We ran r2SCAN on Gd3AuO6 [No. 2] and found that its maximum local spin magnetic moment μ_spin within a sphere is 6.86 Bohr magnetons.

When NiPd2Ag [P4/mmm] is calculated with r2SCAN, the maximum local spin magnetic moment μ_spin within a sphere is 1.08 Bohr magnetons.

When MnNi2Rh [I-4m2] is calculated with r2SCAN, the maximum local spin magnetic moment μ_spin within a sphere is 3.56 Bohr magnetons.

When MgCoSn4 [No. 123] is calculated with r2SCAN, the maximum local spin magnetic moment μ_spin within a sphere is 0.59 Bohr magnetons.

When Na4Rh3VS8 [No. 166] is calculated with r2SCAN, the maximum local spin magnetic moment μ_spin within a sphere is 1.72 Bohr magnetons.

When Tl2MnF4 [No. 139] is calculated with r²SCAN+U, the maximum local spin magnetic moment μ_spin within a sphere is 4.23 Bohr magnetons.

We ran r2SCAN on CrFe6Al5 [No. 65] and found that its maximum local spin magnetic moment μ_spin within a sphere is 2.29 Bohr magnetons.

We ran r2SCAN on Ni2SnS3 [No. 164] and found that its maximum local spin magnetic moment μ_spin within a sphere is 1.26 Bohr magnetons.

When CrPTeS3 [No. 12] is calculated with r²SCAN+rVV10, the maximum local spin magnetic moment μ_spin within a sphere is 2.73 Bohr magnetons.

We ran r2SCAN on V2Co3Zn [P4/mmm] and found that its maximum local spin magnetic moment μ_spin within a sphere is 1.56 Bohr magnetons.

We ran r2SCAN on ZrFeNiSi2 [No. 119] and found that its maximum local spin magnetic moment μ_spin within a sphere is 1.34 Bohr magnetons.

When MnIrTe4 [P2/m] is calculated with r²SCAN+rVV10, the maximum local spin magnetic moment μ_spin within a sphere is 3.68 Bohr magnetons.

We ran r²SCAN+U on RaSrMn2O6 [No. 194] and found that its maximum local spin magnetic moment μ_spin within a sphere is 2.57 Bohr magnetons and its relative energy of the lowest-lying non-altermagnetic spin structure (lowest altermagnet taken as zero) is -52 meV per magnetic atom.

When Cs7Ni4F15 [No. 14] is calculated with r²SCAN+U, the maximum local spin magnetic moment μ_spin within a sphere is 1.73 Bohr magnetons and the relative energy of the lowest-lying non-altermagnetic spin structure (lowest altermagnet taken as zero) is -5.2 meV per magnetic atom.

We ran r2SCAN on Ca3Ce2PuP6 [No. 12] and found that its maximum local spin magnetic moment μ_spin within a sphere is 4.22 Bohr magnetons.

We ran r²SCAN+U on BaCrF5 [No. 15] and found that its maximum local spin magnetic moment μ_spin within a sphere is 2.38 Bohr magnetons, its mean spin splitting ⟨ΔEs⟩ of the filled bands (topmost 1 eV) is 0.009 eV, its average spin splitting in the lowest 1 eV of unoccupied states is 0.002 eV and its relative energy of the lowest-lying non-altermagnetic spin structure (lowest altermagnet taken as zero) is 0.0 meV per magnetic atom.

We ran r2SCAN on KAgIrF6 [No. 149] and found that its maximum local spin magnetic moment μ_spin within a sphere is 0.51 Bohr magnetons.

We ran r²SCAN+rVV10 on NpP2S6 [No. 84] and found that its maximum local spin magnetic moment μ_spin within a sphere is 2.96 Bohr magnetons.

When EuPt2Si2 [No. 129] is calculated with r2SCAN, the maximum local spin magnetic moment μ_spin within a sphere is 6.70 Bohr magnetons.

We ran r²SCAN+rVV10 on Rb2VPoSe2 [No. 12] and found that its maximum local spin magnetic moment μ_spin within a sphere is 0.53 Bohr magnetons.

We ran r²SCAN+U on Na2CdNiF6 [No. 14] and found that its maximum local spin magnetic moment μ_spin within a sphere is 1.75 Bohr magnetons, its mean spin splitting ⟨ΔEs⟩ of the filled bands (topmost 1 eV) is 0.012 eV, its average spin splitting in the lowest 1 eV of unoccupied states is 0.009 eV and its relative energy of the lowest-lying non-altermagnetic spin structure (lowest altermagnet taken as zero) is -0.2 meV per magnetic atom.

We ran r²SCAN+rVV10 on (NH4)2ReBr6 [Fm-3m] and found that its maximum local spin magnetic moment μ_spin within a sphere is 1.96 Bohr magnetons.

When MnNb4Te8 [No. 194] is calculated with r²SCAN+rVV10, the maximum local spin magnetic moment μ_spin within a sphere is 4.15 Bohr magnetons, the mean spin splitting ⟨ΔEs⟩ of the filled bands (topmost 1 eV) is 0.014 eV, the average spin splitting in the lowest 1 eV of unoccupied states is 0.018 eV, the largest transport spin polarization is 0.0 % and the relative energy of the lowest-lying non-altermagnetic spin structure (lowest altermagnet taken as zero) is 1.8 meV per magnetic atom.

When Ag2Cr3TaS8 [P2/m] is calculated with r2SCAN, the maximum local spin magnetic moment μ_spin within a sphere is 2.72 Bohr magnetons.